DFT results

Compound, Symmetry, Case, Functional, Result
Zn3Pb2S5, "R3m, #160", under 3 GPa pressure, r2SCAN, V/N 23 A^3/atom
AlFe4Co8Si3, "Pm-3m, #221", biaxially strained by -1.5% in the (001) plane, r2SCAN, mean density of states in a window of roughly ±0.4 eV centred on EF 0.280 states/eV per atom; spin polarization around the Fermi energy 11.00 %; highest spin magnetic moment among all atomic sites 3.043 μB